Simulation summary

HSE06 gives Cu2 Ni1 O4 Pb1 (space group P2/m) (remark: not the ground state) a formation energy per atom of -0.85 eV per atom.
PBEsol gives BaZn3Si (space group R3m) a formation energy per atom of -0.05 eV per atom.
PBEsol predicts that TaSi4C5 (space group P3m1) has a formation energy per atom of -0.09 eV per atom.
PBEsol gives Ag2CdVS2Te2 (space group Fmm2) a formation energy per atom of -0.26 eV per atom.